Formula  System  Functional  Remark  Result
B substituting for Si at the (114)[1-10] symmetric tilt grain boundary in C11b WSi2  substituting for Si 0.5 Å from the boundary plane, one solute atom per 0.82 nm²  r²SCAN  not checked against measurements  ΔE_seg from a substitutional site in bulk WSi2 (negative = attractive) -1.26 eV
W-for-Si substitution at the CSL interface of tetragonal WSi2(110) and TiN(111) (Ti-terminated)  substituting on the most open Si site, one antisite atom per 0.71 nm², matched at 4:9 surface cells, rotated by 0.2°, TiN strained by 1.2% and 0.4%  r²SCAN  not checked against measurements; an idealized interface, with no sites tried inside the TiN  ΔE_seg from a substitutional site in bulk WSi2 (negative = attractive) -2.41 eV
Cl substituting for Si at the coincidence interface of tetragonal WSi2(110) with Si-terminated 3C-SiC(111)  one solute atom per 0.71 nm², matched at 4:9 surface cells, rotated by 0.2°, SiC strained by -1.7% and -2.5%  PBEsol  not checked against measurements; an idealized interface, with no sites tried inside the SiC  lowest segregation energy, referenced to a substitutional site in bulk WSi2 (negative values favour segregation) -3.10 eV